At the SG4 level, Sc5Co4Cu (space group P4/mmm) shows a density of states within about 0.2 eV of the Fermi level of 0.524 states/eV per atom.
At the r²SCAN level, V2Rh3 (space group I4/mmm) (constrained to the V2Pd3 lattice) shows a mean distance to the nearest neighbour of 2.663 Å and a mean distance from the Rh site to its 12 nearest neighbours of 2.733 Å.
According to N12, Ti5Ge3Se (space group P63/mcm) has a density of states within about 0.4 eV of the Fermi level of 0.605 states/eV per atom.
According to MACE-MPA-0 (machine-learned potential), CrCoPt2 (space group P4/mmm) (biaxially strained by +1.5% in the (001) plane) has an energy relative to the unstrained cell of 6.409 meV/atom and a mean in-plane stress, positive in tension of 4.676 GPa.
According to r²SCAN, ordered Ta2.75Nb0.25Cr (space group Pm-3m) (uniaxially strained by -1% along [111]) has a volume of 16.3 Å³ per atom.
According to PET-OMat-S (machine-learned potential), TiWNi2Si2 (space group P21/m) (at 5 GPa) has a volume of 12.6 Å³ per atom.
At the HSEsol level, B2 RuGa (space group Pm-3m) shows a density of states within about 0.2 eV of the Fermi level of 0.549 states/eV per atom and a mean Fermi velocity of 7.989 10⁵ m/s.
According to vdW-DF-C09, C12Cl8N4S2 (space group C2/m) (at 1 GPa) (remark: doubtful: it relaxed to a cell whose proportions differ from the given one's by over 8%) has a theoretical smallest direct gap of 0.087 eV.
At the OFR2 level, BaIrPtO6 (space group P312) (+1% equibiaxial strain in (0001), other strain components zero) shows a density of states within about 0.2 eV of the Fermi level of 0.400 states/eV per atom, a spin polarisation near the Fermi level of -5.54 %, a largest spin moment on one atom of 1.137 μB, an energy relative to the unstrained cell of 2.428 meV/atom and a mean in-plane stress, positive in tension of 2.757 GPa.
At the PBEsol level, Cd2AsN3 (space group Cmc21) shows an energy of formation of 0.26 eV per atom.
According to TASK, Ba3W2N6 (space group I4/mmm) has a density of states within about 0.4 eV of the Fermi level of 0.092 states/eV per atom.
According to BLYP, InGaZnO4 (space group R3m) (biaxially strained by -1.5% in the (11-20) plane) has a mean electron mass of 0.17 electron masses. Measurements on unstrained InGaZnO4 (amorphous) find an electron mass of 0.34 m_e.